Simulation summary

1. MgCd4Se5, film, in (010) orientation,, ~9 Å slab cut parallel to the {110} planes of the cubic parent structure: r2SCAN computed VBM–CBM gap 2.1 eV
2. Sn2Te3 (No. 166), neutral Te vacancy defect (3-fold site), Sn-rich case, periodic cell with 35 atoms: rVV10 formation energy 0.4 eV
3. TiVO4 (Pmma): PBEsol near-Fermi-level density of states (DOS, window half-width ≈ 0.4 eV) 0.410 states/eV per atom, electron spin polarization in an energy window around EF 81.15 %, max. atomic spin moment ms 0.819 μB
4. Sr2ZnPAs (No. 11), (100)-oriented surface, film thickness 21.1 Å: r2SCAN electron affinity 2.3 eV
5. MnGa3 (No. 136): r2SCAN minimum optical phonon frequency ω_min at the Γ point (imaginary modes negative) 60.27 cm-1
6. Hf3VN (No. 63): PBEsol near-Fermi-level density of states (DOS, window half-width ≈ 0.4 eV) 1.026 states/eV per atom, Hill-averaged shear modulus GH 67.17 GPa, VRH Young's modulus 177.0 GPa, highest phonon frequency at q = 0 for the cell used in the calculation 553.1 cm-1, Poisson's ratio (Hill) 0.318, longitudinal wave velocity of the polycrystalline aggregate 4.501 km/s
7. Li2PtAl (No. 216), (110)-oriented surface, film thickness 12.7 Å: PET-MAD-S 1.6 (machine-learned potential) γ_surf 1.1 J/m2
8. HfSTe (No. 156), 2D sheet, 3 layers thick: TM near-Fermi-level density of states (DOS, window half-width ≈ 0.2 eV) 0.191 states/eV per atom